{"formula": "C₆H₁₆I₂N₂Pd", "sg": "C2/c", "case": "at 2 gigapascals", "xc": "rVV10", "computed electronic band gap [eV]": 1.50}